First-principles data

A neutral O vacancy (site 4 of 4) in K<sub>2</sub>Cr<sub>2</sub>O<sub>7</sub> [#15] (supercell of 44 atoms) was studied in GGA-PBEsol (remark: doubtful: the cell isn't fully relaxed), where its net magnetic moment of the simulation cell (spin only) equals 2 μ_B and its largest local spin magnetic moment μ<sub>spin</sub> equals 1.305 μ_B.